Pd48BP15 (Cm) by r2SCAN meta-GGA => magnetic moment per atom 0.00 μB per atom
ScHf5N4 (C2/m) by r2SCAN meta-GGA => magnetic moment per atom 0.00 μB per atom
LuPtSi (Pnma) by r2SCAN meta-GGA => magnetic moment per atom 0.00 μB per atom
HfNi2ZnAl4 (I4/mmm) by r2SCAN meta-GGA => magnetic moment per atom 0.00 μB per atom
Fe$_{64}$SnSi$_{63}$ (Pm$\bar{3}$m) by r2SCAN meta-GGA => magnetic moment per atom 0.00 μB per atom
Hf$_{5}$ZrOs$_{4}$ (P4/mmm) by r2SCAN meta-GGA => magnetic moment per atom 0.00 μB per atom
pyrite-type PtSb2 (Pa-3) by r2SCANh => magnetic moment per atom 0.00 μB per atom
MgHgSi$_{2}$As$_{4}$ (I$\bar{4}$) by r2SCAN meta-GGA => magnetic moment per atom 0.00 μB per atom